Simulation summary

fluorinated monoclinic HfO2(-111), with 18.3 F per nm², surface Hf atom (bonded to 4 F and 4 O; 2.2 Å below the adsorbate-free surface's top heavy atom) beside intact adsorbed NH3, coverage 0.76 per nm² by r²SCAN on r²SCAN+rVV10 geometries (remark: the surface is metastable, as it has a lower form; a bond of the surface opens) -> Bader charge of Hf (ground state) 2.74 e, Bader charge of Hf (with the core hole, counting its charge) 2.93 e